Simulation summary

When the reaction HCOOH* → CHOH* + O* on Rh(111) precovered with 3.0 PF3 per nm² (1.01 nm² cell) is calculated with rev-vdW-DF2 (remark: the barrier may be too high, as the path starts above the reactants' lowest state), the length of the breaking O-C bond in the transition state is 2.00 angstrom, the ν‡ (magnitude of the imaginary frequency, fixed slab) is 371 cm^-1, the q_ads(TS), net Bader charge is -0.50 e and the zero-point energy correction to the forward activation energy is -0.05 eV.

We ran rev-vdW-DF2 on the reaction HCOOH* → CHOH* + O* on Mo(110) precovered with 1.8 CH2CHCHCH2 per nm² (1.12 nm² cell) (remark: the layer has a lower arrangement that the search missed; the barrier may be too high, as the path starts above the reactants' lowest state) and found that its length of the breaking O-C bond in the transition state is 1.76 angstrom, its ν‡ (magnitude of the imaginary frequency, fixed slab) is 246 cm^-1, its q_ads(TS), net Bader charge is -1.05 e and its zero-point energy correction to the forward activation energy is -0.03 eV.